DFT results

Calculations on the (101) FeMn4Ti5 surface in P4/mmm (8.6 Å film) with PBEsol yield a surface energy of 2.72 J m-2. Calculations on MgGeN2 in P21/c with PET-OMat-S+D3(BJ) (machine-learned potential) yield an average volume per atom of 12.4 Å^3/atom. Calculations on a Sb_{As} center (site 1 of 3) in Al6As5P in C222 (1 in 10) with HSE06 yield a substitutional energy of 0.94 eV. With PBEsol, we obtain for HfTiTaPd in P4mm a near-Fermi-level density of states (DOS, window half-width ≈ 0.2 eV) of 0.861 states/eV per atom, a ⟨v_F⟩ of 3.967 10⁵ m/s, a G_H of 42.80 GPa, a Young's modulus (Voigt–Reuss–Hill average) of 118.0 GPa, an elastic stiffness coefficient c11 of 187.4 GPa and an elastic stiffness coefficient c12 of 166.7 GPa.